DFT results

GdP5 in P21/m, (010) surface plane, top layer half a plane of GdP, then P by r²SCAN -> out-of-plane displacement of outer gadolinium atoms (positive away from the slab centre) -0.56 Å, out-of-plane displacement of outer phosphorus atoms (positive away from the slab centre) 0.21 Å
B19 PtTi, (100) surface plane, top layer PtTi, then PtTi by r²SCAN -> out-of-plane displacement of outer titanium atoms (positive away from the slab centre) 0.05 Å, out-of-plane displacement of outer platinum atoms (positive away from the slab centre) -0.17 Å
FGeN in Cmc21, (010) surface plane, top layer F, then Ge by r²SCAN+rVV10 -> out-of-plane displacement of outer fluorine atoms (positive away from the slab centre) 0.01 Å
hP6-B2W, (10-10) surface plane, top layer B2W, then B2W by r²SCAN -> out-of-plane displacement of outer tungsten atoms (positive away from the slab centre) -0.22 Å, out-of-plane displacement of outer boron atoms (positive away from the slab centre) -0.23 Å
O9P3Y in P21/m, (001) surface plane, top layer YO, then O and 2 O by r²SCAN -> out-of-plane displacement of outer oxygen atoms (positive away from the slab centre) -0.08 Å, out-of-plane displacement of outer yttrium atoms (positive away from the slab centre) -0.32 Å
BaCuSe3Y in Cmcm, (130) surface plane, top layer Cu, then Ba by r²SCAN+rVV10 -> out-of-plane displacement of outer copper atoms (positive away from the slab centre) -0.54 Å
CdGeTe4Tl2 in I-42m, (110) surface plane, top layer half a plane of Tl, then Te by r²SCAN+rVV10 -> out-of-plane displacement of outer thallium atoms (positive away from the slab centre) -0.38 Å
LuO9Ru3 in P21/m, (100) surface plane, top layer 2 O (out of 3 O), then 2 Ru, O, O (out of 3 O) and 2 O by r²SCAN -> out-of-plane displacement of outer oxygen atoms (positive away from the slab centre) 0.29 Å